Calculated properties

SiPN3 [Pmn2_1, orthorhombic]
functional: r²SCAN
theoretical density: 3.01 g cm⁻³
energy above the lowest-energy combination of other phases: 61 meV atom⁻¹
cohesive energy: 5.25 eV per atom

AgMg2GaS4 [I-42m, tetragonal]
functional: r²SCAN
theoretical density: 3.33 g cm⁻³
energy above the lowest-energy combination of other phases: 12 meV atom⁻¹
cohesive energy: 3.76 eV per atom

BiTiRuO6 [P312, trigonal]
functional: r²SCAN
theoretical density: 6.62 g cm⁻³
energy above the lowest-energy combination of other phases: -3 meV atom⁻¹
cohesive energy: 5.26 eV per atom

Ni5Pd2 [Ibam]
functional: r²SCAN
theoretical density: 9.87 g cm⁻³
energy above the lowest-energy combination of other phases: 113 meV atom⁻¹
cohesive energy: 4.39 eV per atom
total DOS at the Fermi energy: 1.08 per eV per atom